Computed values

Within r2SCAN+rVV10, carbon dioxide (P42/mnm, No. 136) is found to have a shear elastic modulus of 6 GPa and an E of 14 GPa. Measurements on CO2 (solid, Pa-3) find a Young's modulus of 13.12 GPa (80 K). Mg4Ti3VN8 (R-3m) was studied in PBEsol, where its shear elastic modulus equals 167 GPa and its E equals 399 GPa. KTi(CN2)2 (P-3m1, No. 164) was studied in r2SCAN, where its shear elastic modulus equals 26 GPa and its E equals 69 GPa. Within r2SCAN, Nb4V3Mn11 (P-3m1, No. 164) is found to have a shear elastic modulus of 87 GPa and an E of 190 GPa. Within r2SCAN+rVV10, stannite Ag2CdGeSe4 is found to have a shear elastic modulus of 12 GPa and an E of 34 GPa. Within r2SCAN, CaAs2O6 (R3, No. 146) is found to have a shear elastic modulus of 67 GPa and an E of 163 GPa. Sc3Ti3Mn6Ge4Si2 (P-62m) was studied in r2SCAN, where its shear elastic modulus equals 74 GPa and its E equals 177 GPa. Within r2SCAN, TiB (Pnma) is found to have a shear elastic modulus of 202 GPa and an E of 462 GPa. In experiments on it, the Young's modulus is 371 GPa.